Calculated properties

ωB97M-V//ωB97X-D3(BJ) run on the gas-phase abstraction Ru(PhEt)(chd) + OH → Ru(cyclo[C(CH2CH2)CHCHCHCHCH])(chd) + H2O, PhEt: ethylbenzene, chd: 1,3-cyclohexadiene finished: Eckart tunnelling correction κ for the highest-energy TS at 100 °C = 1, Eckart tunnelling correction κ for the highest-energy TS at 200 °C = 1, Eckart tunnelling correction κ for the highest-energy TS at 300 °C = 1, Eckart tunnelling correction κ for the highest-energy TS at 400 °C = 1
ωB97M-V//ωB97X-D3(BJ) run on the gas-phase ligand exchange WOF4 + Al(CH3)3 → WO(CH3)F3 + Al(CH3)2F finished: Eckart tunnelling correction κ for the highest-energy TS at 100 °C = 1, Eckart tunnelling correction κ for the highest-energy TS at 200 °C = 1, Eckart tunnelling correction κ for the highest-energy TS at 300 °C = 1, Eckart tunnelling correction κ for the highest-energy TS at 400 °C = 1
ωB97M-V//ωB97X-D3(BJ) run on addition reaction MoO2F2 + H2 → Mo(OH)2F2 in the gas phase finished: Eckart κ(T) at T = 100 °C for the highest TS of the reaction on the singlet surface = 100, Eckart κ(T) at T = 200 °C for the highest TS of the reaction on the singlet surface = 7.5, Eckart κ(T) at T = 300 °C for the highest TS of the reaction on the singlet surface = 3.3, Eckart κ(T) at T = 400 °C for the highest TS of the reaction on the singlet surface = 2.3
ωB97M-V//ωB97X-D3(BJ) run on the gas-phase reaction HfCpCl3 + SiCl(OSiH3)3 → HfCl4 + Si(OSiH3)3(cyclo[CHCHCHCHCH]), second reactant: a molecular model of a chloride; surface modeled: silica finished: Eckart tunnelling correction κ for the highest-energy TS at 100 °C = 1, Eckart tunnelling correction κ for the highest-energy TS at 200 °C = 1, Eckart tunnelling correction κ for the highest-energy TS at 300 °C = 1, Eckart tunnelling correction κ for the highest-energy TS at 400 °C = 1
ωB97M-V//ωB97X-D3(BJ) run on vapor-phase oxidative addition (OA) step Co(CH2CHCH2)(CO)2 + HCl → CoH(CH2CHCH2)Cl(CO)2 finished: Eckart tunnelling correction κ for the highest-energy TS at 100 °C = 1.2, Eckart tunnelling correction κ for the highest-energy TS at 200 °C = 1.1, Eckart tunnelling correction κ for the highest-energy TS at 300 °C = 1.1, Eckart tunnelling correction κ for the highest-energy TS at 400 °C = 1.1
ωB97M-V//ωB97X-D3(BJ) run on the gas-phase abstraction Ta(CH3)3Cl2 + SiH3 → Ta(CH3)3Cl + SiH3Cl finished: Eckart tunnelling correction κ for the highest-energy TS at 100 °C = 1, Eckart tunnelling correction κ for the highest-energy TS at 200 °C = 1, Eckart tunnelling correction κ for the highest-energy TS at 300 °C = 1, Eckart tunnelling correction κ for the highest-energy TS at 400 °C = 1
ωB97M-V//ωB97X-D3(BJ) run on the gas-phase silylation MoO2Cl2 + SiH2Cl2 → MoO2(SiHCl2)Cl + HCl finished: Eckart tunnelling correction κ for the highest-energy TS at 100 °C = 1.2, Eckart tunnelling correction κ for the highest-energy TS at 200 °C = 1.1, Eckart tunnelling correction κ for the highest-energy TS at 300 °C = 1.1, Eckart tunnelling correction κ for the highest-energy TS at 400 °C = 1.1
ωB97M-V//ωB97X-D3(BJ) (ωB97X-V for some structures) run on the gas-phase oxidative addition MoCp(CO)(NO) + H2 → MoH2Cp(CO)(NO) finished: Eckart tunneling factor at the highest transition state (100 °C, quintet path) = 1.1, Eckart tunneling factor at the highest transition state (200 °C, quintet path) = 1.1, Eckart tunneling factor at the highest transition state (300 °C, quintet path) = 1, Eckart tunneling factor at the highest transition state (400 °C, quintet path) = 1
ωB97M-V//ωB97X-D3(BJ) run on vapor-phase oxidative addition (OA) step RhCl(CO) + HI → RhHClI(CO) finished: Eckart κ(T) at T = 100 °C for the highest TS of the reaction on the singlet surface = 1, Eckart κ(T) at T = 200 °C for the highest TS of the reaction on the singlet surface = 1, Eckart κ(T) at T = 300 °C for the highest TS of the reaction on the singlet surface = 1, Eckart κ(T) at T = 400 °C for the highest TS of the reaction on the singlet surface = 1
ωB97M-V//ωB97X-D3(BJ) run on gas-phase protolysis Pt(MeCp)(CH3)3 + CH3CH(CH3)OH → Pt(CH3CH(CH3)O)(MeCp)(CH3)2 + CH4 finished: Eckart tunnelling correction κ for the highest-energy TS at 100 °C = 4.6, Eckart tunnelling correction κ for the highest-energy TS at 200 °C = 2.3, Eckart tunnelling correction κ for the highest-energy TS at 300 °C = 1.7, Eckart tunnelling correction κ for the highest-energy TS at 400 °C = 1.5
ωB97M-V//ωB97X-D3(BJ) run on gas-phase ligand exchange between RhCl(PF3)2 and SiH2Cl2 to form RhH(PF3)2 and SiHCl3 finished: Eckart tunnelling correction κ for the highest-energy TS at 100 °C = 1, Eckart tunnelling correction κ for the highest-energy TS at 200 °C = 1, Eckart tunnelling correction κ for the highest-energy TS at 300 °C = 1, Eckart tunnelling correction κ for the highest-energy TS at 400 °C = 1
ωB97M-V//ωB97X-D3(BJ) run on gas-phase protolysis Ir(EtCp)(cod) + HCl → Ir(cod)Cl + EtCpH, EtCpH: 1-ethylcyclopentadiene, cod: 1,5-cyclooctadiene finished: Eckart tunnelling correction κ for the highest-energy TS at 100 °C = 1, Eckart tunnelling correction κ for the highest-energy TS at 200 °C = 1, Eckart tunnelling correction κ for the highest-energy TS at 300 °C = 1, Eckart tunnelling correction κ for the highest-energy TS at 400 °C = 1
ωB97M-V//ωB97X-D3(BJ) run on gas-phase reaction MoH2Cp2 + Si(NH2)4 → MoH2(NHSi(NH2)3)Cp + CpH, second reactant: a molecular model of an amino group; surface modeled: silicon nitride (remark: another of the model's groups binds in the highest saddle, which may lie too low) finished: Eckart tunnelling correction κ for the highest-energy TS at 100 °C = 2.6, Eckart tunnelling correction κ for the highest-energy TS at 200 °C = 1.8, Eckart tunnelling correction κ for the highest-energy TS at 300 °C = 1.5, Eckart tunnelling correction κ for the highest-energy TS at 400 °C = 1.3
ωB97M-V//ωB97X-D3(BJ) run on gas-phase silylation reaction GeCl4 + Si2H6 → GeCl3SiH3 + SiH3Cl finished: Eckart tunnelling correction κ for the highest-energy TS at 100 °C = 1, Eckart tunnelling correction κ for the highest-energy TS at 200 °C = 1, Eckart tunnelling correction κ for the highest-energy TS at 300 °C = 1, Eckart tunnelling correction κ for the highest-energy TS at 400 °C = 1
ωB97M-V//ωB97X-D3(BJ) run on vapor-phase oxidative addition (OA) step RhCl(PF3)2 + Si2H6 → Rh(SiH3)2Cl(PF3)2 finished: Eckart tunnelling correction κ for the highest-energy TS at 100 °C = 1, Eckart tunnelling correction κ for the highest-energy TS at 200 °C = 1, Eckart tunnelling correction κ for the highest-energy TS at 300 °C = 1, Eckart tunnelling correction κ for the highest-energy TS at 400 °C = 1
ωB97M-V//ωB97X-D3(BJ) run on gas-phase silylation reaction SiH2I2 + SiH4 → SiH3SiH2I + HI finished: Eckart tunnelling correction κ for the highest-energy TS at 100 °C = 1.4, Eckart tunnelling correction κ for the highest-energy TS at 200 °C = 1.2, Eckart tunnelling correction κ for the highest-energy TS at 300 °C = 1.1, Eckart tunnelling correction κ for the highest-energy TS at 400 °C = 1.1
ωB97M-V//ωB97X-D3(BJ) run on gas-phase reaction Ru(cyclo[CHCHCHCHN])(EtCp) + Si(OH)(NH2)3 → Ru(OSi(NH2)3)(EtCp) + cyclo[CHCHCHCHNH], second reactant: a molecular model of a silanol on nitride; surface modeled: silicon nitride (remark: another of the model's groups binds in the highest saddle, which may lie too low) finished: Eckart tunnelling correction κ for the highest-energy TS at 100 °C = 1, Eckart tunnelling correction κ for the highest-energy TS at 200 °C = 1, Eckart tunnelling correction κ for the highest-energy TS at 300 °C = 1, Eckart tunnelling correction κ for the highest-energy TS at 400 °C = 1
ωB97M-V//ωB97X-D3(BJ) run on the gas-phase protolysis TaI5 + CH3OH → Ta(CH3O)I4 + HI finished: Eckart tunnelling correction κ for the highest-energy TS at 100 °C = 1, Eckart tunnelling correction κ for the highest-energy TS at 200 °C = 1, Eckart tunnelling correction κ for the highest-energy TS at 300 °C = 1, Eckart tunnelling correction κ for the highest-energy TS at 400 °C = 1
ωB97M-V//ωB97X-D3(BJ) run on gas-phase ligand exchange Pt(MeCp)(CH3)3 + SiH3N(CH3)2 → Pt(N(CH3)2)(MeCp)(CH3)2 + SiH3CH3 finished: Eckart tunnelling correction κ for the highest-energy TS at 100 °C = 1, Eckart tunnelling correction κ for the highest-energy TS at 200 °C = 1, Eckart tunnelling correction κ for the highest-energy TS at 300 °C = 1, Eckart tunnelling correction κ for the highest-energy TS at 400 °C = 1
ωB97M-V//ωB97X-D3(BJ) run on gas-phase silylation reaction TiF4 + SiH2Cl2 → Ti(SiHCl2)F3 + HF finished: Eckart tunnelling correction κ for the highest-energy TS at 100 °C = 1.5, Eckart tunnelling correction κ for the highest-energy TS at 200 °C = 1.3, Eckart tunnelling correction κ for the highest-energy TS at 300 °C = 1.2, Eckart tunnelling correction κ for the highest-energy TS at 400 °C = 1.1
ωB97M-V//ωB97X-D3(BJ) run on gas-phase silylation reaction AlF3 + Si2H6 → Al(SiH3)F2 + SiH3F finished: Eckart tunnelling correction κ for the highest-energy TS at 100 °C = 1.1, Eckart tunnelling correction κ for the highest-energy TS at 200 °C = 1, Eckart tunnelling correction κ for the highest-energy TS at 300 °C = 1, Eckart tunnelling correction κ for the highest-energy TS at 400 °C = 1
ωB97M-V//ωB97X-D3(BJ) run on addition reaction WOF4 + H2 → WH(OH)F4 in the gas phase finished: Eckart tunnelling correction κ for the highest-energy TS at 100 °C = 8.1, Eckart tunnelling correction κ for the highest-energy TS at 200 °C = 3.1, Eckart tunnelling correction κ for the highest-energy TS at 300 °C = 2.1, Eckart tunnelling correction κ for the highest-energy TS at 400 °C = 1.7
ωB97M-V//ωB97X-D3(BJ) run on vapor-phase oxidative addition (OA) step Co(CO)3 + HCl → CoHCl(CO)3 finished: Eckart tunnelling correction κ for the highest-energy TS at 100 °C = 1, Eckart tunnelling correction κ for the highest-energy TS at 200 °C = 1, Eckart tunnelling correction κ for the highest-energy TS at 300 °C = 1, Eckart tunnelling correction κ for the highest-energy TS at 400 °C = 1
ωB97M-V//ωB97X-D3(BJ) run on gas-phase reaction of TiF4 with (CH3)3CNH2 to form Ti((CH3)3CNH)F3 by proton transfer and HF elimination finished: Eckart tunnelling correction κ for the highest-energy TS at 100 °C = 1, Eckart tunnelling correction κ for the highest-energy TS at 200 °C = 1, Eckart tunnelling correction κ for the highest-energy TS at 300 °C = 1, Eckart tunnelling correction κ for the highest-energy TS at 400 °C = 1